Relaxed structures from a DFT study of B on Al's site next to a vacancy of N in AlN (P63mc)

They can include metastable forms, forms that only their symmetry keeps from distorting, and reference structures, such as a clean host or a free molecule. Many lattices were held, and may come from another functional. Learned potentials proposed many of the starting structures, and made any amorphous part.

A supercell with the defect (79 Al, 1 B and 79 N atoms, charge +2, net moment 1 μB), relaxed in HSE06:
159
Lattice="-12.4285 0 0 6.2142 -5.3817 9.9579 -1.5536 13.4542 0" pbc="T T T"
Al -9.322 1.805 0.008
Al -6.214 1.794 -0.001
Al -3.108 1.78 0.005
Al -10.866 4.475 0.005
Al -7.75 4.505 0.005
Al -3.067 7.029 0.028
Al -12.399 7.16 0
Al -9.301 7.176 0.003
Al -6.161 7.231 0.026
Al -10.838 9.87 0
Al -7.783 9.908 0.019
Al -1.406 9.91 0.026
Al -3.133 12.49 0.027
Al -12.424 12.565 -0.001
Al -9.342 12.571 0.004
Al -6.263 12.56 0.017
B -5.079 10.112 0.187
N -4.728 9.908 1.657
N -10.885 -0.903 1.895
N -7.779 -0.896 1.9
N -4.679 -0.889 1.901
N -1.56 -0.905 1.906
N -9.324 1.797 1.916
N -6.212 1.797 1.897
N -3.106 1.794 1.903
N -0.007 1.788 1.897
N -10.871 4.482 1.914
N -7.762 4.493 1.913
N -4.651 4.494 1.892
N -1.552 4.493 1.895
N -9.319 7.18 1.9
N -6.205 7.188 1.905
N -3.107 7.191 1.874
N 0 7.176 1.893
N -10.885 9.864 1.897
N -7.786 9.876 1.903
N -1.568 9.864 1.872
Al -3.145 8.994 2.409
Al -10.884 0.896 2.488
Al -7.764 0.897 2.483
Al -4.662 0.907 2.494
Al -1.555 0.9 2.496
Al -9.315 3.59 2.496
Al -6.203 3.589 2.481
Al -3.1 3.589 2.491
Al -0.003 3.583 2.483
Al -10.87 6.282 2.484
Al -7.768 6.29 2.487
Al -4.667 6.276 2.495
Al -1.538 6.279 2.501
Al -9.333 8.968 2.501
Al -6.242 8.974 2.467
Al 0.002 8.958 2.5
Al -10.882 11.661 2.493
Al -7.785 11.67 2.503
Al -4.676 11.688 2.468
Al -1.558 11.671 2.499
N -3.138 8.989 4.315
N -9.326 -1.796 4.392
N -6.215 -1.797 4.394
N -3.109 -1.804 4.359
N -0.004 -1.798 4.387
N -7.754 0.888 4.385
N -4.651 0.894 4.391
N -1.546 0.898 4.398
N 1.544 0.893 4.394
N -9.309 3.587 4.437
N -6.193 3.587 4.383
N -3.095 3.591 4.394
N -0.004 3.589 4.385
N -7.767 6.296 4.392
N -4.658 6.284 4.383
N -1.555 6.287 4.395
N 1.549 6.286 4.386
N -9.327 8.964 4.401
N -6.205 8.985 4.359
N -0.012 8.968 4.392
Al -9.314 1.755 4.934
Al -7.725 4.503 4.933
Al 1.534 4.498 4.934
Al -7.767 -0.907 4.979
Al -4.66 -0.901 4.975
Al -1.557 -0.897 4.976
Al 1.55 -0.905 4.981
Al -6.201 1.789 4.97
Al -3.1 1.794 4.982
Al -0.001 1.803 4.992
Al -4.642 4.488 4.975
Al -1.548 4.487 4.989
Al -9.332 7.173 4.993
Al -6.207 7.19 4.969
Al -3.112 7.194 4.961
Al 0.001 7.176 4.992
Al -7.771 9.864 4.978
Al -4.666 9.875 4.984
Al -1.571 9.864 4.965
Al 1.548 9.866 4.984
N -6.22 -3.607 6.881
N -3.107 -3.584 6.876
N -0.006 -3.595 6.869
N 3.104 -3.596 6.883
N -7.762 -0.908 6.879
N -4.654 -0.906 6.876
N -1.549 -0.888 6.88
N 1.555 -0.896 6.883
N -6.199 1.788 6.873
N -3.094 1.795 6.884
N 0.018 1.831 6.917
N 3.125 1.767 6.867
N -7.731 4.488 6.866
N -4.64 4.488 6.877
N -1.524 4.487 6.903
N 1.572 4.477 6.856
N -9.346 7.144 6.915
N -6.216 7.178 6.872
N -3.108 7.189 6.864
N 0.013 7.158 6.904
Al 3.136 3.576 7.118
Al -7.737 0.878 7.449
Al -6.178 3.575 7.449
Al -6.206 -1.808 7.464
Al -3.1 -1.789 7.475
Al -0.001 -1.797 7.463
Al 3.111 -1.801 7.465
Al -4.642 0.887 7.464
Al -1.539 0.908 7.475
Al 1.555 0.893 7.458
Al -3.087 3.587 7.462
Al 0.041 3.626 7.502
Al 1.54 6.23 7.503
Al -7.764 6.285 7.455
Al -4.657 6.285 7.457
Al -1.564 6.289 7.467
Al -6.212 8.972 7.47
Al -3.111 8.975 7.475
Al -0.002 8.965 7.464
Al 3.097 8.954 7.473
N -4.661 -4.488 9.371
N -1.558 -4.477 9.373
N 1.559 -4.504 9.367
N 4.637 -4.548 9.377
N -6.205 -1.816 9.369
N -3.09 -1.781 9.377
N 0.008 -1.789 9.367
N 3.114 -1.801 9.368
N -4.639 0.89 9.369
N -1.501 0.945 9.381
N 1.577 0.924 9.361
N 4.693 0.881 9.353
N -6.18 3.572 9.352
N -3.07 3.588 9.366
N -7.784 6.253 9.358
N -4.669 6.276 9.362
N -1.579 6.293 9.368
N 0.172 3.757 9.471
N 1.491 6.052 9.472
Al -6.226 -3.616 9.957
Al 1.558 -0.91 9.954
Al 4.678 -0.93 9.956
